First-principles data

With r²SCAN, we obtain for C substituting for O in rutile SnO<sub>2</sub> in P4<sub>2</sub>/mnm, no. 136 (charge +2) (remark: such values missed their lab check, which had only other elements) an initial-state chemical shift of the tin 3d binding energy for one atom 0.8 Å from the centre of the defect, referenced to the perfect lattice of 0.81 eV, an initial-state chemical shift of the tin 3d binding energy for one atom 3.1 Å from the centre of the defect, referenced to the perfect lattice of 0.88 eV, an initial-state chemical shift of the tin 3d binding energy for one atom 3.2 Å from the centre of the defect, referenced to the perfect lattice of 1.05 eV, an initial-state chemical shift of the tin 3d binding energy for one atom 3.5 Å from the centre of the defect, referenced to the perfect lattice of 0.88 eV and an initial-state chemical shift of the tin 3d binding energy for one atom 4.5 Å from the centre of the defect, referenced to the perfect lattice of 0.99 eV.